DFT results

| compound | space group | system | functional | formation enthalpy [eV per atom] |
|---|---|---|---|---|
| KTa2Nb2O6 | P4/mmm | - | DFT-r2SCAN | -2.53 |
| cubic Pt3In7 | Im-3m, cubic | - | DFT-r2SCAN | -0.54 |
| V4W3Al | Pmmm | - | DFT-r2SCAN | -0.13 |
| cubic PtSnSe | P213, cubic | - | DFT-r2SCAN | -0.63 |
| monoclinic Na3Mg2SbS6 | C2/m, monoclinic | - | DFT-r2SCAN | -1.21 |
| triclinic La4OsSi5O18 | P1, triclinic | NM calculation | DFT-r2SCAN | -3.04 |
| orthorhombic YInTe3 | Cmc21, orthorhombic | - | rev-vdW-DF2 | -0.83 |
| Tl2Zr3Te6 | C2/m | - | r2SCAN+rVV10 | -0.86 |
| monoclinic Cs4PrSc3P8S28 | C2, monoclinic | - | HSEsol | -0.98 |
| hexagonal Pd3InGa2 | P6/mmm, hexagonal | - | DFT-r2SCAN | -0.56 |
| orthorhombic V5B6 | Cmmm, orthorhombic | - | r2SCAN+rVV10 | -0.91 |
| GdAuTe2 | P3m1 | - | r2SCAN+rVV10 | -0.95 |